Simulation summary

transition-state theory on optB88-vdW//r2SCAN+rVV10 (no better than guessing on published processes) gives the initial uptake of MoCl5 after the inhibitor butylphosphonic acid (100 Pa; a full layer wherever it stays) on amorphous WO3 with 4.1 OH per nm² (a model of tungsten's native oxide) versus amorphous SiO2 with 4.1 OH per nm² (precursor at 10 Pa) (remark: r2SCAN+rVV10 missed its lab check on sticking probabilities; first steps on ideal surfaces, not a film's selectivity; one patch of a glass that a learned potential made; the limits are for a further step that takes 1 s or no time; the slab has a lower form; this approach missed its lab check on selectivity; uptake on SiO2 is rough; uptake on oxidised W is rough) a lower limit of log10 of the uptake rate on oxidised W over that on SiO₂ at 250 °C of -1.9, a lower limit of log10 of the uptake rate on oxidised W over that on SiO₂ at 400 °C of -0.8, a lower limit of log10 of the uptake rate on oxidised W over that on SiO₂ at 550 °C of -0.2, an upper limit of log10 of the uptake rate on oxidized W over that on SiO₂ at 250 °C of 2.3, an upper limit of log10 of the uptake rate on oxidized W over that on SiO₂ at 400 °C of 2.4 and an upper limit of log10 of the uptake rate on oxidized W over that on SiO₂ at 550 °C of 2.1.